{"compound": "C12H12ClNO2S3", "space_group": "P-1", "method": "r²SCAN+rVV10", "formation energy [eV per atom]": -0.15}
{"compound": "FeIBr", "space_group": "P-1", "method": "r²SCAN+U+rVV10", "field gradient Vzz (Fe) [×10²¹ V/m²]": 18.7, "field gradient's asymmetry (Fe)": 0.32, "field gradient Vzz (I) [×10²¹ V/m²]": -28.2, "field gradient's asymmetry (I)": 0.10, "quadrupole coupling size (I) [MHz]": 469, "highest NQR line (I) [MHz]": 140}
{"compound": "Cu2Yb", "space_group": "P6_3/mmc", "method": "DFT-r2SCAN", "resistivity times mean free path along worst axis [×10⁻¹⁶ Ω m²]": 27.6}
{"compound": "Al3CuTi3Ge2", "space_group": "P-62m", "method": "DFT-r2SCAN", "colour CIELAB (L*)": 75, "colour CIELAB (a*)": 2, "colour CIELAB (b*)": -1, "colour CIELAB (C*)": 2}
{"compound": "La2CaI6", "space_group": "C2/m", "method": "r²SCAN+rVV10", "volume [Å³ per atom]": 40.9}
{"compound": "Np3SrBa2N8", "space_group": "R3m", "method": "DFT-r2SCAN", "magnetisation [T]": 0.044}
{"compound": "Sc6AsN2S3", "space_group": "C2/m", "method": "DFT-r2SCAN", "reflectance (450 nm) [%]": 23, "reflectance (550 nm) [%]": 25, "reflectance (633 nm) [%]": 24, "reflectance (650 nm) [%]": 25}
{"compound": "Al8Rh2Ge", "space_group": "C2/m", "method": "DFT-r2SCAN", "electrons per atom (filled shells, Ge 4p)": 2.8, "band centre from the Fermi level (filled shells, Ge 4p) [eV]": -4.20}
{"compound": "TlAgSrF6", "space_group": "P42nm", "method": "DFT-r2SCAN", "electron mass (in the ab plane) [m_e]": 0.66, "electron mass (along c) [m_e]": 0.63}
{"compound": "caesium silver antimony iodide double perovskite", "method": "r²SCAN+rVV10 shifted to the HSE06 gap", "direct absorption at 589 nm [per μm]": 23, "efficiency of an ideal solar cell 0.5 μm thick by direct absorption [%]": 7.0}
{"compound": "AlZnPt2Ca2", "space_group": "Ibam", "method": "DFT-r2SCAN", "absorption of a small sphere in water (400 to 700 nm) [μm²/μm³]": 27, "absorption of a small sphere in water (700 to 1350 nm) [μm²/μm³]": 4.3}
{"compound": "C8H12MgN2O8", "space_group": "P21/c", "method": "r²SCAN+rVV10", "mean Bader charge (N) [e]": -1.30, "mean Bader charge (H) [e]": 0.28, "mean Bader charge (Mg) [e]": 1.79, "mean Bader charge (C) [e]": 0.99, "mean Bader charge (O) [e]": -1.31}
{"compound": "Ni9Ti2Hf", "space_group": "P4/mmm", "method": "DFT-r2SCAN", "resistivity times mean free path along worst axis [×10⁻¹⁶ Ω m²]": 69.4}
{"compound": "Zn3AgY2", "space_group": "Fmmm", "method": "DFT-r2SCAN", "states at the Fermi level [per eV per atom]": 0.64}
{"compound": "Sr2CaAl2Sb4", "space_group": "C2/m", "method": "DFT-HSE06", "calculated least direct gap [eV]": 0.27, "calculated band gap with spin-orbit coupling [eV]": 0.17, "calculated least direct gap with spin-orbit coupling [eV]": 0.24}
{"compound": "Ti2Nb2Ir", "space_group": "I4/mmm", "system": "193Ir Mössbauer spectrum", "method": "DFT-r2SCAN", "isomer shift against Ir metal (Ir) [mm/s]": 1.23}